First-principles data

## β-Sn, +1% uniaxial deformation along [001]
LDA results
lowest q = 0 optical phonon frequency ν_opt (minus sign if imaginary): 49.25 1/cm

## CuPdAu₇ (P312)
r²SCAN results
cell volume per atom: 17 Å^3/atom

## Mo3S2Se2Te2 (P3m1)
TM results
remark: doubtful: it includes the strain energy of another functional's geometry
E_f: -0.5 eV/atom

## LaLuCo₂Si₂ (Imma)
r²SCAN results
highest zone-center phonon frequency of the computed cell: 400.6 1/cm